[harmonic transition-state theory on RPBE//rev-vdW-DF2] reaction Mo((CH3)3CN)2(N(CH3)2)2* → Mo(CH3C(CH2)(CH3)N)((CH3)3CN)(N(CH3)2)2* + H* on Mo(321) precovered with 5.4 Al per nm², slab cell with a surface area of 1.67 nm² (remark: may be too fast, as any rise to the separated fragments isn't counted): log10 of the reaction probability per gas-surface collision at 300 °C = -23.9
[scalar-relativistic ωB97M-V] pair of neutral Nb and Hf atoms in vacuum, lowest state found, head-on (180° c.m. scattering), c.m. energies (remark: not checked against measurements): minimum approach distance at an energy of 300 eV = 0.932 Å, minimum approach distance at an energy of 1000 eV = 0.699 Å, minimum approach distance at an energy of 3000 eV = 0.517 Å
[rev-vdW-DF2] ScBr/Al₃Sc(111) adsorption system (Al/Sc-terminated, 13.8 Al/nm² preadsorbed), slab cell with a surface area of 1.16 nm²: nearest surface Al distance from adsorbate Sc = 2.81 Å, d_Sc–Br of the adsorbed species = 2.46 Å
[r2SCAN + T-matrix and Boltzmann transport] zinc-blende InP, Se_{P}, +1 charge state, 1 × 10²⁰ defects per cm³, at 300 K within the relaxation time approximation, excluding scattering by free carriers (remark: this method missed its lab check on dopants that give free carriers; the defect's scattering is probably a little low): vibrational frequency below which modes carry 50% of the phonon heat flux = 1.3 THz, MFP at the 50% point of the phonon thermal conductivity accumulation function = 370 nm
[r2SCAN on HSE06 geometries] indium gallium zinc oxide (InGaZnO₄) (P2/m), Sn_{Ga}-V_{Ga} complex, Ga and Zn ordered in rows, charge -1, spin 1/2, about C1 symmetry, nucleus: Zn with 4 O at 1.91 to 1.98 Å, 2.3 Å from the atom with the most spin (remark: this charge is never the stable one; the isotropic part lacks core polarization): isotropic part of the zinc-67 hyperfine coupling = -29.6 MHz, axial component (A∥ − A_iso)/2 of the ⁶⁷Zn hyperfine tensor = 5.18 MHz
[r2SCAN+rVV10] freestanding HfO₂ membrane with (001) faces and 2 cation layers, derived from the polar oIII polymorph (Pca2_1), [001] polar axis, F⁻ ions added on the positive face and oxygen replaced with fluorine on the negative, 1 per face per 26 Å², face polarity from the unrelaxed cut (remark: not checked against measurements): E(parent bulk) − E(monoclinic P21/c bulk) = 44.8 meV per cation
[HSE06 ΔSCF on r2SCAN+rVV10 geometries] clean (100) surface of silicon with p(2×2) ordering of buckled dimers, F atom (bonded to C; one of 2 alike) of intact adsorbed CF2, adsorption density 0.85 nm⁻² (remark: not checked against measurements): F 1s binding energy shift relative to F bonded to C in gas-phase CF₂ = -4.39 eV
[r2SCAN+rVV10 on rescaled rev-vdW-DF2 geometries] δ-Ni₂Si(100) slab in which one Si atom 3.5 Å below the Ni-terminated surface is replaced by Ag, shortest axis b, longest axis c (remark: the same calculation in rev-vdW-DF2 missed its lab check on pure metals; the clean slab may be magnetic): substitution energy of Ag for Si relative to bulk Ag and bulk Si = 3.07 eV
[DFT (r2SCAN)] intermetallic Al₅W (P6₃22), W_{Al}, aluminum site at Wyckoff position 2b: relaxation volume in a 216-site supercell = -0.3 Å3, d_min(defect–Al) = 2.75 Å
[B3LYP-D4/C-PCM] first transition state in the aqueous cleavage of the Ge-Ge bond of Ge(GeH3)(OH)2-GeH3 (a cluster model of germanium) by F⁻, 3 further explicit waters, etchant at 1 mol/L, direct path with no adduct; at this point: Ge-F forms and Ge-Ge breaks: r(Ge–Ge_leaving) = 3.552 Å, magnitude of the imaginary frequency ν‡ = 44 cm-1, Ge-F distance (forming bond) = 1.828 Å, angle θ between the incipient bond and the bond to the leaving group (LG) = 166 deg
[CCSD(T)//ωB97X-D3(BJ)] gas-phase dissociative ionization e⁻ + SiPh → Si + Ph⁺ + 2 e⁻ (remark: not checked against measurements): minimum energy thermochemically required for the reaction at 0 K = 11.77 eV
[CCSD(T)//ωB97X-D3(BJ)] gas-phase dissociation AlMe2(nPr) → AlMe(nPr) + CH3 (remark: not checked against measurements): BDE at 0 K = 3.55 eV
[DFT (r2SCAN)] polar orthorhombic (Pca21) ZrO2 with Ce on 6.25% of the cation sites, (111) film at 0% biaxial strain, one quasi-random Zr30Ce2O64 cell, uniform polarization reversal through the tetragonal structure (remark: the same calculation in r2SCAN+rVV10 missed its lab check; real films switch at far lower fields): E_c,int from the path's maximum slope, forward direction = 8.5 MV/cm, ideal coercive field from the steepest point of the switching energy profile, backward = 8.4 MV/cm
[transition-state theory on PBEsol with r2SCAN+rVV10's prefactor] single Ir atom adsorbed at an A-type, square-microfaceted step of Cu(111) (remark: the same calculation in r2SCAN+rVV10 missed its lab check on barriers; the adatom is metastable, as it's lower once it enters or rearranges the surface; only a scale, as the barrier is under 3 kT): terrace hopping rate per path at 400 °C = 1.6e+11 s⁻¹
[DFT (r2SCAN)] O vacancy holding one H in amorphous Ga-Zn oxide (Ga:Zn = 1:2), 0 charge state, H–Zn bond lengths 1.65 Å and 1.71 Å, shortest H···O distance 2.91 Å (remark: a learned potential made the glass): Bader charge on H = -0.41 e
[r2SCAN+rVV10] O₂ adsorbate on a clean RuO₂(110) substrate, non-dissociative adsorption, θ = 0.85 nm⁻² (remark: the slab's magnetism is unchecked; the slab's magnetism is probably much exaggerated): minimum O-Ru distance between adsorbate O and surface Ru = 2.07 Å, largest Δr(O–O) upon adsorption = 0.103 Å
[spin-polarized r2SCAN+rVV10 on geometries relaxed without spin] short-circuited Pd(001)/PbTiO₃(001)/Pd(001) capacitor with a tetragonal P4mm film, 17 cation planes thick, ending in PbO, fcc Pd strained to fit the film, abrupt single-domain model (remark: the same calculation in r2SCAN+rVV10 missed its lab check; includes any change in the interface's bonding): n-type SBH difference between polarization states (away from minus toward the electrode) = 0.79 eV
[DFT (r2SCAN)] Σ3 asymmetric tilt grain boundary in face-centred cubic aluminum that joins an (445̄) plane to an (2̄2̄7) plane about the [11̄0] tilt axis: minimum Al–Al separation = 2.69 Å
[RPBE//r2SCAN+rVV10] clean TiN(100) surface, full inhibitor layer of bis(dimethylamino)dimethylsilane (bound by SiMe2(NMe2)2 → SiC4H12N* + C2H6N*), inhibitor coverage 1.1 nm⁻² (molecules), 1.78 nm² cell (remark: r2SCAN+rVV10 missed its lab check on layers' densities and losses): mean energy of reaction per molecule = 1.01 eV, ΔE for re-adding the most weakly bound molecule to the layer = 1.01 eV
[BEEF-vdW on rev-vdW-DF2 geometries] bare W(110), ordered monolayer of the amine C10H6F17N (R-NH2 → RNH2*, R = 1H,1H,2H,2H-perfluorodecyl), 2.83 molecules per nm², 1 per cell (remark: this kind of calculation missed its lab check; such changes were mostly too negative): overlayer-induced change in work function ΔW = -1.32 eV
[ωB97M-V//ωB97X-D3(BJ)] gas-phase dissociative ionization e⁻ + SiH(OEt) → SiH⁺ + OEt + 2 e⁻ (remark: not checked against measurements; a structure keeps a stray imaginary mode): minimum energy thermochemically required for the reaction at 0 K = 12.38 eV
[DFT-PBEsol] magnesium oxide (MgO) (Fm3̄m), interstitial nickel diffusion, path: the lowest for long-range travel, charge 0 (remark: not checked against measurements): E_m = 0.51 eV, migration volume (positive if pressure raises the barrier) = -0.8 Å3, biaxial strain sensitivity of the activation energy for migration, (001) plane, tension positive, signed minimum over orientations = -28 meV/%, rate of change of the diffusion barrier with equibiaxial tensile strain in the (001) plane, highest value over orientations = 89 meV/%, min. dE_m/dε over orientations (uniaxial stress ∥ [110], tensile ε > 0) = -35 meV/%, largest (most positive) strain coefficient of the migration energy among orientations, under uniaxial tension along [110] = 67 meV/%
[PBE0-D3(BJ)//ωB97X-D3(BJ)] gaseous BMe(NH2)2, name: diamino(methyl)borane (remark: not checked against measurements): adiabatic ionization energy = 8.89 eV
[LAK] TaN (P-62m), r2SCAN structure: a-axis ρ₀λ figure of merit in the constant-mean-free-path approximation = 36.6 ×10⁻¹⁶ Ω m², (ρ₀λ)_c, constant mean free path = 42.9 ×10⁻¹⁶ Ω m², ρ×λ figure of merit (constant mean free path, from the isotropic average of the conductivity tensor) = 38.4 ×10⁻¹⁶ Ω m²